Calculated properties

[PET-OMat-S+D3(BJ) (machine-learned potential)] monoclinic As1 In2 P1 S4 Se4 (space group #5): ΔH_mix relative to InPS2Se2 (C2) and InAsS2Se2 (C2) = 1.026 meV/atom